DFT results

Formula; Symmetry; System; Functional; Remark; Result
gas-phase dissociation YCl3(C2H4)⁺ (in loosely held pieces) → YCl2(C2H4)⁺ + Cl; -; -; ωB97M-V//ωB97X-D3(BJ); "not checked against measurements; DFT may falsely share the charge between the ion's pieces"; dissociation energy at 0 K 1.39 eV
clean Si(001)-(2×1) with one Sn atom in the nearest equivalent top-layer site not bonded to the reaction site; -; reaction Si2H6(g) → Si2H5* + H* (dissociative adsorption) at the two atoms of one dimer (bare Si and bare Si), in-plane supercell area 2.36 nm²; RPBE//r2SCAN+rVV10; r2SCAN+rVV10 missed its lab check on barriers; "activation barrier relative to the adsorbed state 0.23 eV; TS energy vs. separated reactants 0.36 eV; reverse activation barrier E_a(rev) 1.90 eV; overall kinetic barrier (largest cumulative energy climb between any state and a later one) 0.36 eV"
pristine (-111) facet of m-HfO₂; -; one impact of a neutral 15 eV Ar atom, incident along the normal, aimed at a point 0.1 Å from the highest Hf atom, on a line that passes 1.69 Å from O at the top and 0.10 Å from Hf 0.9 Å below the top, slab at 0 K, depths below the host's highest atom, negative above it; r2SCAN molecular dynamics; one trajectory, not a mean; "slab kinetic energy at 1.3 fs 0.00 eV; slab kinetic energy at 8.9 fs 0.00 eV; slab kinetic energy at 16.6 fs 0.00 eV; slab kinetic energy at 24.3 fs 0.04 eV; slab kinetic energy at 32.7 fs 0.44 eV; slab kinetic energy at 38.4 fs 2.26 eV"
silylated SiO₂ (α-cristobalite, (101) face) with 2.4 –OSi(CH₃)₃ and 2.4 residual OH per nm²; -; "F atom (in C4F6; bonded to C; F-C 1.38 Å; one of 3 alike) of reacted hexafluorobutadiene (turned into C5H3F6 (with CH3 from the slab, on Si)), adsorbate coverage of 0.61 per nm²"; HSE06 ΔSCF on r2SCAN+rVV10 geometries; "its lab check passed, but had no case like this; one of several forms of this termination; other products may be lower"; F 1s XPS binding energy referred to the vacuum level of the surface before adsorption and calibrated to a single measured peak 691.67 eV
gaseous AlF(NH2)⁺; -; singlet, cation of: amidofluoroaluminium; ωB97X-D3(BJ); -; "Al-F internuclear distance 1.601 angstrom; Al-N internuclear distance 1.704 angstrom; F-Al-N bond angle 180 degrees"
gaseous MoFCl3; -; name: trichlorofluoromolybdenum; CCSD(T)//ωB97X-D3(BJ); "not checked against measurements; spin-contaminated"; EA_v 1.73 eV
wurtzite AlN; P63mc; Br on N's site; r2SCAN meta-GGA; this charge state isn't settled; "d_min(Br–Al), q = 0 2.33 angstrom; off-centre displacement of the Br atom at charge 0 0.11 angstrom; d_min(Br–Al), q = -1 2.34 angstrom; off-centre displacement of the Br atom at charge -1 0.08 angstrom"
m-Hf₀.₅Zr₀.₅O₂ (-111) slab in vacuum (P21/c, 5 cation layers); -; ordered in alternate Hf and Zr planes, lattice relaxed in the film plane, areas from the initial cut, zero adsorbate coverage; r2SCAN+rVV10; not checked against measurements; "mean cation Bader charge Q_B in cation layer 1 from the surface, averaged over the upper and lower faces 2.63 e; mean cation Bader charge Q_B in cation layer 2 from the surface, averaged over the upper and lower faces 2.66 e; mean cation Bader charge Q_B in cation layer 3 from the surface, averaged over the upper and lower faces 2.66 e"
polar orthorhombic (Pca21) ZrO₂ with La on 6.25% of the cation sites and compensating vacancies on 1.56% of the O sites; -; (001)-oriented film, ε = +2% (biaxial), one Zr₃₀La₂O₆₃ special quasirandom structure, monodomain, x1 along the long cell axis, x3 along P referenced to fluorite; r2SCAN+rVV10; not checked against measurements; "C11 221 GPa; C22 327 GPa; C33 321 GPa; C23 102 GPa; C13 66 GPa; C12 66 GPa"
YAl₃N₄; Cm; substitutional Ti impurity at the Al site (Ti_Al), ordered alloy, Wyckoff position 2a, coordinated by 4 N at an average distance of 1.95 Å; r2SCAN meta-GGA; -; "unpaired-spin count for q = +1 0.0; unpaired-spin count for q = 0 1"
Ca-doped wurtzite GaN with 6.25% cation substitution and compensating N vacancies on 2.08% of N sites; -; fully relaxed Ga₄₅Ca₃N₄₇ supercell, one special quasi-random structure; HSE06 hybrid DFT; the same calculation in r2SCAN+rVV10 missed its lab check; "basal-plane high-frequency permittivity ε_∞,11, 3 ∥ c 5.22; ε_∞,∥ 5.34"
bare tungsten(110); -; "MoO2Cl2 adsorbed on a full inhibitor layer of dichlorodimethylsilane (bound by SiMe2Cl2 → SiC2H6* + 2 Cl*; 2.0 per nm²), less one molecule per cell,, in-plane cell area 1.48 nm²"; transition-state theory on r2SCAN+rVV10; "not checked against measurements; with estimated vibrations"; "Arrhenius E_des for intact molecular desorption at 400 °C 4.89 eV; log10 of the frequency factor for molecular desorption in s⁻¹ at 400 °C 18.0; base-10 logarithm of the rate constant for desorption of the intact molecule in s⁻¹ at 250 °C -29.2; base-10 logarithm of the rate constant for desorption of the intact molecule in s⁻¹ at 400 °C -18.6; base-10 logarithm of the rate constant for desorption of the intact molecule in s⁻¹ at 550 °C -12.0"